reaction TiCpCl3* + H* → TiCpCl2* + HCl* on Al-terminated Al3Ti(110) precovered with 17.1 H per nm², surface cell area 1.4 nm² by harmonic transition-state theory on rev-vdW-DF2 (remark: this method missed its lab check on clean surfaces' barriers; the layer rearranges into a higher form than its reference, and a lower one may exist; the search may have missed a lower arrangement of the layer; may be too fast, as any rise to the separated fragments isn't counted) -> base-10 logarithm of the per-site forward rate constant in s⁻¹ at 200 °C and unit coverages -11.2, base-10 logarithm of the per-site forward rate constant in s⁻¹ at 300 °C and unit coverages -6.9, base-10 logarithm of the per-site forward rate constant in s⁻¹ at 400 °C and unit coverages -3.8
reaction Ru(cymene)(tmm)* + O* → Ru(CH2C(CH)CH2)(cymene)* + OH* on Ru(0001) precovered with 7.5 O per nm², 1.59 nm² cell, cymene: p-cymene, tmm: trimethylenemethane by harmonic transition-state theory on RPBE//rev-vdW-DF2 (remark: may be too fast, as any rise to the separated fragments isn't counted) -> base-10 logarithm of the per-site forward rate constant in s⁻¹ at 200 °C and unit coverages 2.2, base-10 logarithm of the per-site forward rate constant in s⁻¹ at 300 °C and unit coverages 4.1, base-10 logarithm of the per-site forward rate constant in s⁻¹ at 400 °C and unit coverages 5.4
CHCH(CH)O(ads) → CHCHO(ads) + CH(ads) on Rh(100) by harmonic transition-state theory on optB88-vdW//rev-vdW-DF2 (remark: the same calculation in rev-vdW-DF2 missed its lab check on barriers) -> log10(kf/s⁻¹) at 200 °C 8.6, log10(kf/s⁻¹) at 300 °C 9.5, log10(kf/s⁻¹) at 400 °C 10.1, lg(k_rev/s⁻¹) at 300 °C, site-normalised, unit coverages -4.9
SiH4(ads) → SiH3(ads) + H(ads) on C54-TiSi2(131) (Si/Ti termination, a < b < c) by harmonic transition-state theory on RPBE//rev-vdW-DF2 -> log10(kf/s⁻¹) at 200 °C 12.9, log10(kf/s⁻¹) at 300 °C 13.0, log10(kf/s⁻¹) at 400 °C 13.0, lg(k_rev/s⁻¹) at 300 °C, site-normalised, unit coverages 7.9, common logarithm of the reaction probability per molecule striking the surface from the gas at 300 °C -0.1
elementary step Al(CH3)3F* + * → Al(CH3)3* + F* on Pt(111) by harmonic transition-state theory on r2SCAN+rVV10//rev-vdW-DF2 (remark: the same calculation in rev-vdW-DF2 missed its lab check on barriers; a bond is so stretched that an adsorbate may be little more than its pieces) -> log10(kf/s⁻¹) at 200 °C -6.1, log10(kf/s⁻¹) at 300 °C -2.8, log10(kf/s⁻¹) at 400 °C -0.5
decomposition of surface-bound HCOOH to surface-bound HCOO and H on Mo(110) with 7.1 coadsorbed CO per nm², surface cell area 1.12 nm² by harmonic transition-state theory on r2SCAN+rVV10//rev-vdW-DF2 (remark: the same calculation in rev-vdW-DF2 missed its lab check on clean surfaces' barriers; the layer rearranges into a higher form than its reference, and a lower one may exist) -> log10(kf/s⁻¹) at 200 °C 6.6, log10(kf/s⁻¹) at 300 °C 7.8, log10(kf/s⁻¹) at 400 °C 8.6, lg(k_rev/s⁻¹) at 300 °C, site-normalised, unit coverages -0.9
CH3CH* → CH2CH* + H* step on the (101) face of Al/Cu-terminated θ-CuAl2 by harmonic transition-state theory on rev-vdW-DF2 (remark: this method missed its lab check on barriers) -> log10(kf/s⁻¹) at 200 °C 2.3, log10(kf/s⁻¹) at 300 °C 4.1, log10(kf/s⁻¹) at 400 °C 5.3, lg(k_rev/s⁻¹) at 300 °C, site-normalised, unit coverages 4.0
reaction SiH3CH3* → SiH2CH3* + H* on Si-terminated tetragonal WSi2(112) precovered with 4.0 N(CH3)2 per nm², surface cell area 1.24 nm² by harmonic transition-state theory on r2SCAN+rVV10//rev-vdW-DF2 (remark: the same calculation in rev-vdW-DF2 missed its lab check on clean surfaces' barriers) -> log10(kf/s⁻¹) at 200 °C 2.2, log10(kf/s⁻¹) at 300 °C 3.7, log10(kf/s⁻¹) at 400 °C 4.7, lg(k_rev/s⁻¹) at 300 °C, site-normalised, unit coverages -0.3, log10 of the reactive sticking probability at 300 °C, assuming no blocking by the layer -9.0